Rb2PdS2 [Immm] (+0.5% uniaxial strain along [100]) was studied in PBEsol, where its lowest zone-center optical phonon frequency (negative if imaginary) equals 58.19 cm-1, its mean high-frequency relative permittivity equals 5.750 and its long-wavelength index of refraction (isotropic average) equals 2.398.
TiVSi2 [Immm] was studied in OFR2 (remark: doubtful: it includes the strain energy of another functional's geometry), where its formation energy equals -0.40 eV per atom.
Within r²SCAN, Ta2RuAl3 [R-3m] is found to have a ρ_0λ along c of 16.19 10⁻¹⁶ Ω m².
Within HSE06, AcCuTeO6 [P312] (+2.4% shear strain between [11-20] and [0001]) is found to have a computed E_g of 2.60 eV.